Calculated properties

Crystal; Symmetry; System; lab value; Method; Remark; Result
Zn2HgSe2Te; Cm; +0.75% shear strain between [100] and [010]; -; PET-MAD-S 1.6 (machine-learned potential); -; minimum optical phonon frequency ω_min at the Γ point (imaginary modes negative) 26.57 cm⁻¹
BaZn3Al; I4mm; -; -; optPBE-vdW; -; theoretical E_gap 0.00 eV
cubic strontium difluoride; -; -; a = 5.78 Å, density 4.24 g/cm³ (293 K); r²SCAN; -; "a-axis length 5.797 angstrom; ρ 4.284 g/cm³; avg. NN distance rNN 2.510 angstrom; mean bond length at the Sr site for 8-fold coordination 2.510 angstrom"
Zr2TiNbGe2; P-4m2; -; -; rev-vdW-DF2; -; V/N 18.4 Å^3/atom
Ca2Zn2SiGe; P-6m2; -; -; r²SCAN; -; minimum optical phonon frequency ω_min at the Γ point (imaginary modes negative) 84.44 cm⁻¹
La₃K₃S₃Te₂Se; Cm, no. 8; -; -; r²SCAN; -; V/N 32.9 Å^3/atom
RaO₂; C2/m, no. 12; -; -; r²SCAN; -; static dielectric constant ε0 13.3
Ni₅Ge; P2/m, no. 10; -; -; GGA-PBEsol; -; "near-Fermi-level density of states (DOS, window half-width ≈ 0.4 eV) 1.234 states/eV per atom; spin polarization around the Fermi energy -17.36 %; highest zone-center phonon frequency of the computed cell 309.9 cm⁻¹; maximum atom-resolved spin moment 0.198 μB"
Al₂SiS; I4̄2d, no. 122; -; -; mBEEF; -; electron effective mass 0.37 m₀
α-aluminum trifluoride; -; -; band gap 11.0 eV (approximate value); HISS+SOC; -; theoretical E_gap 11.92 eV
AuHf₄C₂P; P6̄m2, no. 187; -; -; r²SCAN; -; "e-ph resistivity at 300 K (I ∥ ab) 30.76 uOhm cm; phonon-induced electrical resistivity in the c direction at 300 K 232.9 uOhm cm; electron-phonon coupling strength λ 0.438; conduction-electron mean free path at 300 K 5.425 nm"
Ba6InGaO10; I-42m; +3% biaxial strain in the (001) plane; -; r²SCAN; without LO-TO splitting; top zone-centre optical mode 622 cm⁻¹
HgZn₂BeTe₄; P4̄2m, no. 111; -; -; GGA-PBEsol; -; theoretical direct gap Eg,dir 0.865 eV
BSeCl; Amm2, no. 38; +2% uniaxial deformation along [010], cell otherwise fixed; -; r2SCAN+rVV10; -; theoretical E_gap 2.28 eV
Pb₃CdS₃Se; R3m, no. 160; in the MgPb₃S₃Se lattice; -; HSE; -; theoretical E_gap 0.87 eV
niobium indium carbide; R3m, no. 160; -; -; r²SCAN; -; V/N 15.8 Å^3/atom
TlCu3O2; P2; -; -; GGA-PBEsol; without LO-TO splitting; top zone-centre optical mode 719 cm⁻¹
tetragonal lanthanum oxide fluoride; -; -; -; GGA-PBEsol; -; theoretical E_gap 4.61 eV
GaBP₂; R3m, no. 160; biaxial ε∥ = +2%, (0001) plane; -; r²SCAN; -; V/N 16.4 Å^3/atom
Pt₈MoCr; P4/m, no. 83; -; -; GGA-PBEsol; -; bulk modulus B 275 GPa
MgS; P42/mnm; -; MgS (Fm-3m): density 2.66 g/cm³ (calculated from X-ray cell); HSE; -; "ρ 1.976 g/cm³; avg. NN distance rNN 2.432 angstrom; a-axis length 6.832 angstrom; lattice parameter c 4.059 angstrom; S-site bond length averaged over the 4 nearest neighbours 2.451 angstrom"
Rb₄Fr₂IBr₅; C2/m, no. 12; -; -; GGA-PBEsol; -; bulk modulus B 13 GPa
Ag2PdF3Br; Amm2; -; -; OFR2; -; E_form -0.88 eV per atom
CdMg₃TeS₃; R3m, no. 160; ε_[112̄0] = -0.5%, uniaxial; -; HSE; -; theoretical E_gap 2.52 eV
ilmenite-type cadmium metastannate; -; -; band gap 3.07 eV (ilmenite); DFT-LDA; -; theoretical direct gap Eg,dir 1.284 eV
SnCdCu₂S₂Se₂; C2, no. 5; -; -; DFT-LDA; -; V/N 21.7 Å^3/atom
Zn3S2Se; R3m; -; -; DSH; -; theoretical E_gap 3.27 eV
WTi₃Zr₂C₆; P4/mmm, no. 123; -; -; r²SCAN; -; near-Fermi-level density of states (DOS, window half-width ≈ 0.4 eV) 0.280 states/eV per atom
D019 Co₃Mo; -; -; -; optB86b-vdW; -; net magnetization 0.23 μ_B/atom
CdPO₂Cl; P2₁/m, no. 11; -; -; r²SCAN; -; E_form -1.41 eV per atom
La4Hf; R-3m; at 2 GPa; -; r2SCAN+D3(BJ)-ATM; -; near-Fermi-level density of states (DOS, window half-width ≈ 0.2 eV) 1.309 states/eV per atom
Sc₄BS₃; Cmmm, no. 65; -; -; optB88-vdW; -; near-Fermi-level density of states (DOS, window half-width ≈ 0.2 eV) 0.279 states/eV per atom